First-principles data

BaCa7Ti16O40 in Fmm2 by r2SCANh => computed energy gap 4.51 eV